Computed values

Calculations on a metal with a share of the trapped electrons at interstitial H (charge -1; with two electrons trapped on metals) in indium zinc oxide (amorphous, 1 In per 3 Zn) with HSE06 ΔSCF on r²SCAN geometries (remark: not checked against measurements; a learned potential made the glass; without the cell's charged background, about 0.2 eV higher per unit of positive charge; most sites may ionize in a larger cell; some sites include a lasting rearrangement of the glass; most sites are probably less stable than at charge +1) yield a Zn 2p BE shift vs. the defect-free film's Zn mean (average of 20 Zn sites) of -0.20 eV, a minimum Zn 2p core-level shift (CLS) across 20 Zn sites, referenced to the mean Zn binding energy in the defect-free film of -0.80 eV and a ΔBE(Zn 2p) relative to the Zn mean in the defect-free film (max of 20 Zn sites) of 0.37 eV.
Calculations on a Zn atom (with a share of the trapped electrons; neighbours O at 1.92, 2.02 and 2.26 Å; nearest metal Ga at 2.38 Å; 4.93 Å from the defect) at an O vacancy holding one H (charge -1; as H on metal; the missing O was bonded to 1 Ga and 2 Zn; nearest metals Zn at 1.3 Å, Zn at 2.0 Å, Ga at 2.7 Å, Ga at 3.2 Å and Ga at 3.4 Å) in gallium zinc oxide (amorphous, 1 Ga per 2 Zn) with HSE06 ΔSCF on r²SCAN geometries (remark: not checked against measurements; a learned potential made the glass; metals trap two of the electrons, and in HSE06 such forms are almost never as stable as charge +1; without the cell's charged background, about 0.2 eV higher per unit of positive charge) yield a XPS chemical shift ΔE_b of the Zn 2p level relative to its mean in the defect-free film of -0.32 eV.
Calculations on a Zn atom (neighbours O at 1.88, 1.89 and 1.90 Å; nearest metal Zn at 2.80 Å; 2.51 Å from the defect) at an O vacancy (charge +2; the missing O was bonded to 2 Ga and 1 Zn; nearest metals Zn at 2.5 Å, Ga at 2.9 Å, Ga at 2.9 Å, Zn at 2.9 Å and Ga at 3.1 Å) in amorphous Ga-Zn oxide (Ga:Zn = 1:1) with r²SCAN ΔSCF (remark: not checked against measurements; a learned potential made the glass; includes a lasting rearrangement of the glass; without the cell's charged background, about 0.2 eV higher per unit of positive charge) yield a XPS chemical shift ΔE_b of the Zn 2p level relative to its mean in the defect-free film of 0.93 eV.
With HSE06 ΔSCF on r²SCAN geometries, we obtain for a Zn atom (neighbours O at 1.89, 1.91, 1.92 and 2.05 Å; nearest metal Ga at 2.78 Å) in amorphous Ga-Zn oxide (Ga:Zn = 2:1) (defect-free, quenched sample 5) (remark: not checked against measurements; a learned potential made the glass) a XPS chemical shift ΔE_b of the Zn 2p level relative to its mean in the defect-free film of -0.22 eV.
With LAK ΔSCF on r²SCAN geometries, we obtain for a Zn atom (neighbours O at 1.91, 1.95 and 1.99 Å; H at 1.64 Å; nearest metal Zn at 2.62 Å; 1.64 Å from the defect) at interstitial H (charge -1; as H on metal; nearest metals Zn at 1.6 Å, Zn at 1.7 Å, In at 3.3 Å, Zn at 3.5 Å and In at 3.6 Å) in indium zinc oxide (amorphous, 1 In per 1 Zn) (remark: not checked against measurements; a learned potential made the glass; usually not the lowest form at this charge; without the cell's charged background, about 0.2 eV higher per unit of positive charge) a XPS chemical shift ΔE_b of the Zn 2p level relative to its mean in the defect-free film of -0.48 eV.
With LAK ΔSCF on r²SCAN geometries, we obtain for a Zn atom (neighbours O at 1.92, 2.00, 2.14 and 2.41 Å; H at 1.61 Å; nearest metal Zn at 2.92 Å; 1.61 Å from the defect) at interstitial H (charge -1; as H on metal; nearest metals Zn at 1.6 Å, Zn at 1.6 Å, Zn at 2.8 Å, Zn at 2.9 Å and Zn at 3.2 Å) in gallium zinc oxide (amorphous, 1 Ga per 5 Zn) (remark: not checked against measurements; a learned potential made the glass; usually not the lowest form at this charge; includes a lasting rearrangement of the glass; without the cell's charged background, about 0.2 eV higher per unit of positive charge) a XPS chemical shift ΔE_b of the Zn 2p level relative to its mean in the defect-free film of -0.26 eV.
Calculations on the vacancy–In complex (v(Se)–In(Zn)) in ZnSe (charge +1, atom: Zn with 3 Se at 2.38 to 2.39 Å, 2.8 Å from the defect) with HSE06 ΔSCF on r²SCAN geometries (remark: such values missed their lab check, which had only other elements) yield a binding-energy shift of the Zn 2p photoemission peak from its position in the defect-free material of 0.81 eV.
With HSE06 ΔSCF on r²SCAN geometries, we obtain for a Zn atom (neighbours O at 2.03, 2.09, 2.10 and 2.15 Å; H at 1.76 Å; nearest metal Zn at 2.79 Å; 1.76 Å from the defect) at interstitial H (charge -1; as H on metal; nearest metals Zn at 1.8 Å, In at 2.0 Å, In at 3.3 Å, In at 3.3 Å and In at 3.4 Å) in indium zinc oxide (amorphous, 5 In per 1 Zn) (remark: not checked against measurements; a learned potential made the glass; usually not the lowest form at this charge; without the cell's charged background, about 0.2 eV higher per unit of positive charge) a XPS chemical shift ΔE_b of the Zn 2p level relative to its mean in the defect-free film of -0.09 eV.